## Cu2GaAlO4 [P-3m1], (11-20) surface, 5.9 Å film
GGA-PBE results
ionisation energy: 4.86 eV

## Fe2Mn [I4/mmm], (001) surface, 21.1 Å film
GGA-PBEsol results
remark: doubtful
net spin moment: 0.74 μB per atom

## Cd6S5Se [P3m1], substitutional P on the Se site (P_Se), 1 out of 4
r²SCAN results
remark: doubtful: the moment doesn't fit the electron count, so bands are partly filled on this k-mesh
calculated maximum gap around the Fermi energy: 0.898 eV
calculated E_gap (HOMO-LUMO): 0.000 eV

## BaMgO6SrTe [F-43m], neutral Mg monovacancy (V_Mg), vs. pure elements, 40 atoms/cell
GGA-PBEsol results
formation energy: 8.37 eV